calcium and tungsten co-doped tetragonal-phase HfO₂ (P42/nmc), at 3.12% and 3.12% of cation sites, respectively, zero stress, one Hf₃₀CaWO₆₄ special quasirandom structure (SQS) by DFT (PBEsol) (remark: the same calculation in r2SCAN+rVV10 missed its lab check) -> energy relative to the polar orthorhombic Pca2_1 phase 51.7 meV per formula unit